Calculations on La3VO5(OH)3 in P21/m with r2SCAN+U yield an E$_{VBM}$ − E$_{VBM}$(opposite spin) of 1.85 eV and an E$_{CBM}$(opposite spin) − E$_{CBM}$ of 0.62 eV.
With r2SCAN+rVV10, we obtain for C$_{22}$H$_{26}$CuF$_6$N$_6$O$_2$Si in #2 an E$_{VBM}$ − E$_{VBM}$(opposite spin) of 0.10 eV and an E$_{CBM}$(opposite spin) − E$_{CBM}$ of 1.10 eV.
Calculations on monoclinic UH2Br2 in No. 12 with r2SCAN+rVV10 yield an E$_{VBM}$ − E$_{VBM}$(opposite spin) of 1.45 eV and an E$_{CBM}$(opposite spin) − E$_{CBM}$ of 0.71 eV.
With r2SCAN meta-GGA, we obtain for Na$_2$SrEuF$_8$ in #119 an E$_{VBM}$ − E$_{VBM}$(opposite spin) of 0.13 eV and an E$_{CBM}$(opposite spin) − E$_{CBM}$ of 4.00 eV.